Computed values

Formula, Symmetry, Method, Net moment [μB/atom]
Nb5Fe, P4/mmm, r²SCAN+rVV10, 0.10